Relaxed structures from a DFT study of an As vacancy near the interface of pseudomorphic In0.5Al0.5As on In0.5Ga0.5As(001)

They can include metastable forms and reference structures, such as a clean host or a free molecule. Learned potentials proposed many of the starting structures, and made any amorphous part.

A periodic cell (Al48As191Ga48In96, charge -2, net moment 1 μB), relaxed in HSE06:
383
Lattice="11.8138 11.8138 0 -11.8138 11.8138 0 0 0 35.1779" pbc="T T T"
As -4.308 4.414 0.703
As 1.602 4.412 0.699
As -1.588 7.365 0.7
As 4.323 7.36 0.7
As -10.207 10.314 0.7
As -4.289 10.32 0.715
As 1.609 10.32 0.704
As 7.513 10.318 0.702
As -7.484 13.252 0.687
As -1.572 13.261 0.711
As 4.323 13.264 0.705
As 10.222 13.27 0.703
As -4.293 16.22 0.698
As 1.616 16.217 0.715
As -1.578 19.17 0.698
As 4.323 19.164 0.717
In 0.006 5.891 2.174
Ga -2.925 8.844 2.197
Ga 2.968 8.838 2.183
In -5.886 11.798 2.184
In 0.025 11.789 2.196
In 5.912 11.783 2.182
Ga -8.849 14.725 2.154
Ga -2.933 14.742 2.182
Ga 2.97 14.73 2.202
Ga 8.859 14.748 2.184
In -5.89 17.696 2.17
In 0.016 17.697 2.178
In 5.909 17.678 2.199
Ga -2.941 20.644 2.175
Ga 2.962 20.649 2.187
In 0.005 23.6 2.17
As -1.587 4.413 3.636
As 4.337 4.371 3.601
As -4.314 7.368 3.637
As 1.603 7.357 3.636
As -7.489 10.324 3.64
As 4.333 10.304 3.649
As 10.233 10.309 3.635
As -10.223 13.269 3.628
As 7.499 13.264 3.645
As -1.564 16.213 3.642
As -4.295 19.165 3.633
As -1.539 10.299 3.674
As 1.626 13.244 3.675
As -4.289 13.267 3.653
As 4.34 16.184 3.682
As 1.603 19.169 3.652
In -0.004 2.926 5.111
Ga 2.973 5.84 5.063
Ga -2.952 5.894 5.106
In -5.898 8.848 5.114
In 5.918 8.811 5.119
Ga -8.858 11.803 5.109
Ga -2.911 11.791 5.123
Ga 8.856 11.779 5.114
In 0.025 14.735 5.121
In -5.884 14.755 5.12
Ga -2.93 17.69 5.115
Ga 2.967 17.683 5.125
In -0.001 20.646 5.122
In 0.085 8.849 5.178
Ga 2.978 11.751 5.171
In 5.908 14.677 5.184
As 4.352 7.256 6.506
As -4.317 4.416 6.573
As 1.586 4.411 6.555
As -1.587 7.373 6.564
As -10.228 10.332 6.571
As -4.307 10.329 6.573
As 7.514 10.291 6.572
As -1.531 13.242 6.601
As -7.496 13.286 6.569
As 10.213 13.271 6.571
As -4.288 16.221 6.583
As 1.621 16.196 6.596
As -1.586 19.172 6.584
As 4.322 19.185 6.575
As 1.73 10.24 6.687
As 4.362 13.162 6.688
Ga 2.965 2.968 8.044
In -0.016 5.879 8.033
Ga -2.937 8.857 8.043
In -5.899 11.815 8.037
Ga 8.844 14.747 8.049
Ga -2.909 14.751 8.035
In 0.01 17.688 8.036
In 5.909 17.705 8.049
Ga 2.95 20.667 8.038
In 0.104 11.775 8.069
In 11.796 11.795 8.053
Ga 2.97 14.698 8.082
In -5.813 17.764 8.078
Ga -3.011 20.592 8.086
Ga 3.226 8.729 8.161
In 5.929 11.619 8.214
As -1.606 4.417 9.503
As 4.314 4.472 9.483
As -4.313 7.383 9.502
As 1.563 7.356 9.471
As -7.499 10.34 9.497
As -1.573 10.339 9.5
As 10.184 10.339 9.493
As -10.228 13.293 9.491
As -4.316 13.301 9.497
As 7.495 13.284 9.522
As 4.319 16.235 9.514
As -1.594 16.25 9.514
As 1.581 19.199 9.5
As 7.292 7.598 9.628
As 1.697 13.199 9.59
In 4.842 9.636 10.232
In 0.037 14.743 10.942
In -5.921 14.802 10.941
Ga -3.045 17.827 10.866
In -0.032 20.689 10.947
In -0.007 2.95 10.968
Ga -2.948 5.911 10.975
Ga 2.938 5.96 10.971
In -5.906 8.865 10.963
In 0.032 8.867 10.963
Ga -8.868 11.824 10.963
Ga -2.948 11.823 10.954
Ga 8.79 11.772 11.02
In 5.903 14.756 10.992
Ga 2.948 17.724 10.963
Ga 3.195 11.713 11.075
As 4.317 7.637 12.188
As 7.254 10.231 12.18
As -4.315 4.441 12.439
As 1.586 4.444 12.419
As -1.584 7.401 12.429
As -10.239 10.346 12.421
As -4.318 10.349 12.426
As -7.5 13.311 12.417
As -1.61 13.326 12.42
As 10.206 13.29 12.425
As -4.339 16.309 12.384
As 1.57 16.268 12.434
As -1.644 19.228 12.399
As 4.312 19.208 12.431
As 1.551 10.382 12.459
As 4.322 13.373 12.539
In 5.864 6.094 13.709
Ga 8.73 8.951 13.748
Ga 2.929 8.869 13.84
In 5.967 11.79 13.828
In -0.011 0.02 13.889
Ga -2.952 2.957 13.899
Ga 2.953 2.987 13.88
In -5.91 5.919 13.896
In 0 5.916 13.891
Ga -8.874 8.876 13.885
Ga -2.954 8.873 13.892
In -5.913 11.834 13.88
In -0.037 11.848 13.9
Ga -2.987 14.824 13.856
Ga 2.942 14.835 13.935
In -0.044 17.764 13.856
As 4.331 4.54 15.259
As 1.585 7.406 15.349
As 4.302 10.369 15.316
As 10.162 10.353 15.297
As -4.33 13.329 15.341
As -1.612 16.276 15.343
As 1.563 19.219 15.348
As -4.348 19.254 15.301
As -1.593 4.445 15.364
As -4.322 7.401 15.364
As -7.504 10.355 15.353
As -1.617 10.363 15.373
As -10.223 13.314 15.35
As 1.568 13.324 15.365
As 7.488 13.297 15.356
As 4.307 16.299 15.399
In -0.002 2.968 16.822
Ga -2.958 5.921 16.822
Ga 2.952 5.932 16.792
In -5.916 8.882 16.822
In -0.006 8.882 16.812
In 5.878 8.896 16.785
Ga -8.869 11.837 16.812
Ga -2.98 11.846 16.818
Ga 2.951 11.828 16.793
Ga 8.856 11.832 16.804
In -5.93 14.846 16.756
In -0.025 14.799 16.816
In 5.898 14.775 16.815
Ga -2.993 17.766 16.771
Ga 2.933 17.767 16.834
In -0.049 20.71 16.777
As -4.32 4.439 18.293
As 1.601 4.449 18.28
As -1.6 7.406 18.292
As 4.304 7.411 18.28
As -10.243 10.351 18.27
As -4.328 10.36 18.298
As 1.589 10.356 18.285
As 7.488 10.351 18.278
As -7.502 13.343 18.256
As -1.613 13.318 18.292
As 4.297 13.308 18.288
As 10.214 13.306 18.292
As -4.327 16.275 18.269
As 1.576 16.268 18.294
As -1.622 19.225 18.268
As 4.301 19.233 18.305
In -0.006 0.015 19.748
Al 2.95 2.974 19.743
In -5.917 5.921 19.746
In 0 5.923 19.742
In 5.895 5.931 19.738
Al -8.882 8.891 19.748
Al -2.962 8.879 19.75
Al 2.945 8.876 19.743
Al 8.843 8.88 19.74
In -0.01 11.832 19.74
In 5.899 11.828 19.739
In -5.925 11.855 19.734
Al -2.974 14.796 19.74
Al 2.94 14.785 19.745
In -0.026 17.75 19.737
Al -2.958 2.966 19.75
As -1.6 4.445 21.216
As 4.304 4.448 21.217
As -4.314 7.397 21.218
As 1.596 7.396 21.219
As 10.206 10.349 21.216
As -7.518 10.368 21.21
As -1.605 10.354 21.218
As 4.301 10.351 21.216
As -10.215 13.305 21.215
As -4.317 13.312 21.216
As 1.59 13.304 21.217
As 7.5 13.3 21.218
As -1.614 16.265 21.214
As 4.298 16.257 21.218
As -4.315 19.212 21.217
As 1.585 19.215 21.214
In -0.003 2.965 22.678
Al -2.957 5.918 22.679
Al 2.949 5.917 22.683
In -5.919 8.88 22.668
In -0.006 8.872 22.677
In 5.899 8.873 22.679
Al -8.868 11.831 22.685
Al -2.962 11.829 22.678
Al 2.946 11.824 22.679
Al 8.854 11.823 22.681
In -5.915 14.783 22.682
In -0.012 14.783 22.672
In 5.9 14.778 22.676
Al -2.964 17.735 22.683
Al 2.942 17.735 22.676
In -0.011 20.688 22.681
As -4.309 4.436 24.147
As -1.602 7.392 24.149
As -4.313 10.345 24.146
As -1.605 13.301 24.148
As 4.304 13.297 24.148
As 10.213 13.298 24.149
As 1.593 16.252 24.146
As 4.302 19.21 24.142
As 1.599 4.436 24.153
As 4.305 7.391 24.152
As -10.218 10.345 24.151
As 1.597 10.343 24.15
As 7.504 10.343 24.152
As -7.509 13.301 24.154
As -4.311 16.252 24.154
As -1.605 19.206 24.153
In -0.003 0.006 25.617
Al -2.956 2.958 25.614
Al 2.95 2.958 25.62
In -5.911 5.915 25.606
In -0.003 5.912 25.614
In 5.902 5.912 25.619
Al -8.864 8.866 25.614
Al -2.958 8.866 25.611
Al 2.95 8.864 25.616
Al 8.856 8.865 25.618
In -5.91 11.819 25.614
In -0.005 11.82 25.61
In 5.903 11.819 25.613
Al -2.958 14.772 25.616
Al 2.949 14.772 25.611
In -0.005 17.726 25.614
As -1.599 4.43 27.082
As 4.308 4.43 27.088
As -4.308 7.384 27.079
As 1.6 7.383 27.084
As -7.506 10.337 27.082
As -1.6 10.338 27.079
As 4.308 10.337 27.083
As 10.215 10.337 27.085
As -10.213 13.29 27.087
As -4.307 13.29 27.084
As 1.6 13.291 27.08
As 7.508 13.291 27.082
As -1.599 16.244 27.083
As 4.308 16.245 27.076
As -4.306 19.197 27.087
As 1.6 19.198 27.081
Al -2.954 5.905 28.547
In -5.906 8.857 28.548
In -0.001 8.859 28.549
Al -2.953 11.81 28.548
Al 2.953 11.812 28.548
In 0.001 14.764 28.548
In 5.906 14.767 28.546
Al 2.954 17.717 28.545
In -0.001 2.952 28.551
Al 2.953 5.904 28.553
In 5.906 8.859 28.551
Al -8.859 11.809 28.553
Al 8.86 11.811 28.55
In -5.906 14.763 28.554
Al -2.952 17.717 28.552
In 0.002 20.671 28.551
As -4.305 4.424 30.014
As 1.603 4.423 30.019
As -1.597 7.376 30.015
As 4.311 7.376 30.017
As -10.208 10.328 30.019
As -4.302 10.329 30.014
As 1.603 10.331 30.014
As 7.511 10.331 30.016
As -7.501 13.28 30.02
As -1.594 13.282 30.013
As 4.311 13.284 30.012
As 10.218 13.283 30.016
As -4.301 16.236 30.019
As 1.605 16.236 30.012
As -1.593 19.189 30.017
As 4.313 19.187 30.011
In 0.001 5.899 31.487
Al -2.95 8.851 31.484
Al 2.957 8.851 31.484
In -5.9 11.8 31.49
In 0.005 11.805 31.486
In 5.909 11.805 31.484
Al -8.857 14.755 31.487
Al -2.946 14.755 31.485
Al 2.958 14.758 31.482
Al 8.862 14.758 31.483
In -5.902 17.711 31.487
In 0.007 17.709 31.485
In 5.91 17.711 31.486
Al -2.949 20.664 31.485
Al 2.961 20.657 31.484
In 0.004 23.618 31.486
As -1.596 4.417 32.949
As 4.316 4.415 32.949
As -4.302 7.372 32.949
As 1.606 7.371 32.948
As -1.591 10.323 32.948
As 4.315 10.323 32.947
As 10.222 10.323 32.949
As -4.294 13.273 32.95
As 1.609 13.277 32.948
As 7.512 13.277 32.948
As -1.585 16.224 32.949
As 4.315 16.229 32.948
As -4.297 19.182 32.949
As -7.491 10.309 32.951
As -10.207 13.274 32.952
As 1.612 19.178 32.95
In 0.002 2.937 34.42
Al -2.951 5.893 34.42
Al 2.96 5.89 34.418
In -5.894 8.838 34.439
In 0.009 8.847 34.422
In 5.914 8.844 34.419
Al -8.85 11.785 34.411
Al -2.939 11.797 34.424
Al 2.961 11.797 34.42
Al 8.865 11.797 34.419
In -5.896 14.75 34.417
In 0.014 14.749 34.428
In 5.911 14.749 34.422
Al -2.941 17.7 34.416
Al 2.963 17.698 34.426
In 0.009 20.654 34.416

A periodic cell (Al48As191Ga48In96, charge -3), relaxed in HSE06:
383
Lattice="11.8138 11.8138 0 -11.8138 11.8138 0 0 0 35.1779" pbc="T T T"
As -4.305 4.417 0.7
As 1.602 4.417 0.698
As -1.589 7.366 0.699
As 4.323 7.363 0.704
As -10.196 10.313 0.689
As -4.295 10.325 0.706
As 1.61 10.324 0.708
As 7.514 10.32 0.705
As -7.486 13.255 0.684
As -1.571 13.261 0.712
As 4.324 13.264 0.71
As 10.224 13.272 0.701
As -4.293 16.225 0.699
As 1.618 16.218 0.716
As -1.579 19.168 0.698
As 4.325 19.163 0.712
In 0.008 5.896 2.18
Ga -2.934 8.847 2.19
Ga 2.97 8.844 2.195
In -5.889 11.801 2.184
In 0.028 11.794 2.205
In 5.915 11.784 2.195
Ga -8.846 14.732 2.156
Ga -2.933 14.744 2.183
Ga 2.97 14.731 2.209
Ga 8.859 14.749 2.186
In -5.886 17.704 2.179
In 0.017 17.697 2.182
In 5.908 17.676 2.199
Ga -2.94 20.644 2.181
Ga 2.965 20.647 2.186
In 0.02 23.602 2.157
As -1.586 4.415 3.636
As 4.334 4.38 3.602
As -4.319 7.371 3.631
As 1.601 7.362 3.64
As -7.49 10.324 3.639
As 10.258 10.309 3.613
As -10.218 13.273 3.624
As 7.507 13.268 3.646
As -1.566 16.213 3.642
As -4.301 19.175 3.645
As -1.557 10.304 3.662
As 4.335 10.306 3.661
As 1.633 13.243 3.682
As -4.298 13.275 3.651
As 4.348 16.179 3.682
As 1.609 19.167 3.651
In 0.003 2.929 5.112
Ga -2.961 5.893 5.105
Ga 2.985 5.858 5.077
In -5.903 8.845 5.116
Ga -8.857 11.806 5.112
Ga -2.922 11.796 5.12
Ga 8.884 11.773 5.095
In 0.026 14.736 5.123
In -5.888 14.767 5.125
Ga -2.93 17.694 5.118
Ga 2.969 17.674 5.125
In 0.005 20.645 5.12
In 5.922 8.828 5.154
In 0.062 8.856 5.165
Ga 2.996 11.763 5.197
In 5.899 14.659 5.2
As 4.331 7.284 6.535
As 7.562 10.309 6.548
As -4.315 4.411 6.569
As 1.586 4.42 6.553
As -1.599 7.373 6.558
As -10.226 10.334 6.571
As -4.315 10.331 6.572
As -1.546 13.249 6.594
As -7.5 13.293 6.571
As 10.221 13.277 6.564
As -4.302 16.239 6.588
As 1.634 16.183 6.597
As -1.572 19.165 6.58
As 4.322 19.179 6.577
As 1.691 10.248 6.667
As 4.414 13.122 6.722
In -0.044 5.864 8.03
Ga -2.946 8.855 8.044
In -5.904 11.821 8.039
Ga -2.92 14.76 8.031
In 0.02 17.677 8.032
In 5.908 17.692 8.05
Ga 2.948 20.664 8.039
Ga 2.964 2.982 8.05
In 0.081 11.779 8.064
In 11.795 11.8 8.055
Ga 2.991 14.667 8.071
Ga 8.854 14.753 8.057
In -5.812 17.798 8.1
Ga -3.005 20.588 8.077
Ga 3.11 8.721 8.182
In 6.005 11.533 8.289
As -1.612 4.416 9.51
As 4.311 4.487 9.486
As 1.506 7.317 9.482
As -4.32 7.378 9.503
As -7.502 10.342 9.498
As -1.588 10.34 9.502
As 10.188 10.341 9.492
As -10.228 13.3 9.492
As -4.323 13.308 9.499
As 7.53 13.294 9.505
As -1.594 16.247 9.51
As 4.319 16.219 9.514
As 1.581 19.195 9.501
As 1.667 13.207 9.583
As 7.309 7.617 9.652
In 4.661 9.823 10.04
Ga -3.038 17.832 10.844
In 0.026 14.744 10.939
In -5.923 14.819 10.944
In -0.035 20.687 10.947
In -0.003 2.96 10.974
Ga -2.961 5.902 10.983
Ga 2.95 5.99 10.986
In -5.912 8.862 10.963
In 0.011 8.861 10.968
Ga -8.87 11.829 10.965
Ga -2.957 11.827 10.956
Ga 8.793 11.777 11.028
In 5.902 14.719 10.977
Ga 2.947 17.712 10.959
Ga 3.08 11.69 11.1
As 4.353 7.697 12.129
As 7.279 10.201 12.173
As -4.33 4.423 12.437
As 1.593 4.452 12.422
As -1.603 7.395 12.437
As -10.238 10.345 12.421
As -4.326 10.348 12.429
As -7.501 13.318 12.418
As -1.623 13.332 12.426
As 10.217 13.295 12.432
As -4.342 16.327 12.384
As 1.571 16.259 12.435
As -1.641 19.227 12.404
As 4.309 19.201 12.431
As 1.485 10.372 12.508
As 4.303 13.341 12.521
In 5.84 6.129 13.679
Ga 2.941 8.857 13.811
Ga 8.745 8.975 13.755
In 5.974 11.765 13.798
In -0.041 17.763 13.85
In -0.005 0.023 13.893
Ga -2.953 2.952 13.9
Ga 2.954 2.997 13.883
In -0.001 5.917 13.89
Ga -8.875 8.874 13.884
Ga -2.967 8.869 13.898
In -5.918 11.839 13.88
In -0.079 11.85 13.931
Ga -3 14.836 13.852
Ga 2.951 14.817 13.924
In 5.9 17.722 13.893
As 4.339 4.551 15.256
As 1.589 7.407 15.344
As 4.299 10.365 15.305
As 10.181 10.356 15.315
As -4.335 13.331 15.345
As 7.482 13.286 15.347
As -1.613 16.277 15.341
As -4.344 19.255 15.29
As -1.597 4.446 15.365
As -4.333 7.394 15.369
As -7.506 10.355 15.355
As -1.645 10.357 15.397
As -10.216 13.317 15.356
As 1.563 13.321 15.365
As 4.302 16.29 15.4
As 1.565 19.215 15.352
In -0.002 2.969 16.82
Ga -2.959 5.918 16.823
Ga 2.95 5.932 16.786
In -5.921 8.879 16.824
In -0.004 8.878 16.805
In 5.881 8.895 16.77
Ga -8.867 11.839 16.815
Ga -2.998 11.846 16.831
Ga 2.952 11.822 16.782
Ga 8.857 11.834 16.801
In -0.027 14.799 16.813
In 5.9 14.767 16.806
In -5.933 14.853 16.752
Ga -2.997 17.769 16.762
Ga 2.933 17.762 16.833
In -0.039 20.709 16.785
As -4.322 4.434 18.293
As 1.601 4.449 18.282
As -1.601 7.407 18.293
As 4.304 7.413 18.275
As 7.488 10.349 18.274
As -10.236 10.35 18.279
As -4.34 10.356 18.311
As 1.589 10.354 18.283
As -7.501 13.347 18.259
As -1.617 13.319 18.295
As 4.295 13.306 18.285
As 10.214 13.309 18.294
As -4.326 16.276 18.27
As 1.574 16.266 18.297
As -1.623 19.224 18.269
As 4.297 19.23 18.311
In -0.007 0.016 19.745
Al 2.948 2.974 19.743
In -5.916 5.918 19.744
In -0.001 5.922 19.739
In 5.893 5.934 19.732
Al 2.946 8.875 19.739
Al 8.842 8.881 19.737
In -0.011 11.83 19.734
In 5.899 11.827 19.732
In -5.933 11.856 19.74
Al -2.977 14.797 19.74
Al 2.94 14.782 19.742
In -0.029 17.75 19.734
Al -2.958 2.966 19.751
Al -8.881 8.889 19.755
Al -2.964 8.877 19.752
As -1.6 4.445 21.219
As 4.304 4.449 21.217
As -4.315 7.393 21.221
As 1.597 7.395 21.219
As 10.205 10.35 21.216
As -7.52 10.367 21.22
As -1.605 10.354 21.219
As 4.301 10.351 21.215
As -10.215 13.304 21.218
As -4.318 13.311 21.22
As 1.59 13.301 21.217
As 7.499 13.298 21.218
As -1.615 16.265 21.217
As 4.297 16.256 21.219
As -4.315 19.211 21.217
As 1.583 19.212 21.218
In -0.003 2.965 22.677
Al -2.957 5.917 22.681
Al 2.949 5.918 22.682
In -5.917 8.878 22.669
In -0.005 8.871 22.674
In 5.899 8.873 22.675
Al -8.87 11.83 22.689
Al -2.962 11.828 22.678
Al 2.947 11.823 22.677
Al 8.854 11.823 22.681
In -5.916 14.784 22.681
In -0.012 14.782 22.67
In 5.9 14.777 22.674
Al -2.965 17.735 22.683
Al 2.941 17.733 22.677
In -0.012 20.688 22.68
As -4.31 4.435 24.149
As -4.312 10.344 24.148
As 1.598 10.342 24.15
As -1.604 13.301 24.149
As 4.304 13.297 24.148
As 10.213 13.298 24.15
As 1.593 16.25 24.148
As 4.302 19.209 24.144
As 1.599 4.436 24.153
As -1.6 7.392 24.15
As 4.306 7.392 24.152
As -10.221 10.344 24.154
As 7.503 10.342 24.152
As -7.509 13.302 24.156
As -4.312 16.252 24.155
As -1.606 19.206 24.154
In -0.005 0.006 25.618
Al -2.956 2.957 25.614
Al 2.95 2.959 25.621
In -5.911 5.914 25.607
In -0.002 5.912 25.614
In 5.902 5.913 25.618
Al -8.865 8.865 25.615
Al -2.957 8.865 25.612
Al 2.951 8.865 25.616
Al 8.855 8.865 25.619
In -5.91 11.819 25.614
In -0.003 11.82 25.609
In 5.903 11.819 25.612
Al -2.957 14.772 25.616
Al 2.949 14.771 25.61
In -0.005 17.726 25.613
As -1.598 4.43 27.083
As 4.309 4.431 27.088
As -4.307 7.383 27.079
As 1.601 7.384 27.085
As -7.506 10.337 27.083
As -1.598 10.338 27.079
As 4.309 10.338 27.083
As 10.214 10.337 27.086
As -10.214 13.29 27.088
As -4.306 13.291 27.084
As 1.601 13.29 27.08
As 7.508 13.29 27.083
As -1.599 16.245 27.084
As 4.308 16.245 27.076
As -4.307 19.198 27.087
As 1.6 19.197 27.082
Al -2.953 5.905 28.548
In -5.905 8.858 28.549
In 0 8.86 28.55
Al -2.95 11.811 28.547
Al 2.954 11.812 28.548
In 0.002 14.765 28.548
In 5.907 14.767 28.547
Al 2.955 17.716 28.545
In 0 2.953 28.553
Al 2.954 5.905 28.554
In 5.907 8.86 28.553
Al -8.859 11.81 28.553
Al 8.86 11.812 28.552
In -5.905 14.764 28.554
Al -2.952 17.718 28.552
In 0.001 20.672 28.552
As -4.304 4.425 30.014
As 1.604 4.425 30.019
As -1.595 7.377 30.014
As 4.312 7.377 30.018
As -10.209 10.329 30.018
As -4.3 10.33 30.012
As 1.604 10.332 30.015
As 7.51 10.332 30.018
As -7.5 13.281 30.019
As -1.592 13.282 30.013
As 4.312 13.284 30.013
As 10.217 13.284 30.017
As -4.301 16.237 30.018
As 1.606 16.237 30.012
As -1.594 19.189 30.017
As 4.313 19.186 30.01
In 0.003 5.901 31.489
Al -2.948 8.853 31.484
Al 2.958 8.853 31.486
In -5.896 11.802 31.488
In 0.006 11.807 31.488
In 5.909 11.807 31.488
Al -8.856 14.757 31.487
Al -2.944 14.756 31.484
Al 2.958 14.758 31.483
Al 8.862 14.759 31.485
In -5.902 17.713 31.49
In 0.007 17.709 31.487
In 5.91 17.712 31.488
Al -2.949 20.664 31.486
Al 2.96 20.658 31.482
In 0.003 23.618 31.488
As -1.595 4.419 32.947
As 4.316 4.417 32.949
As -4.301 7.374 32.946
As 1.607 7.375 32.95
As -7.489 10.311 32.942
As -1.589 10.324 32.948
As 4.316 10.324 32.95
As 10.222 10.323 32.95
As -10.207 13.277 32.949
As -4.293 13.277 32.948
As 1.61 13.279 32.949
As 7.513 13.279 32.949
As -1.585 16.224 32.948
As 4.316 16.228 32.948
As 1.611 19.179 32.948
As -4.298 19.185 32.95
In 0.003 2.94 34.422
Al -2.95 5.895 34.419
Al 2.962 5.894 34.422
In -5.896 8.84 34.435
In 5.915 8.846 34.427
In 0.011 8.851 34.428
Al -8.845 11.787 34.405
Al -2.938 11.8 34.424
Al 2.963 11.8 34.424
Al 8.865 11.798 34.422
In 5.91 14.749 34.428
In -5.894 14.753 34.42
In 0.014 14.751 34.432
Al -2.94 17.7 34.417
Al 2.962 17.699 34.426
In 0.009 20.654 34.42
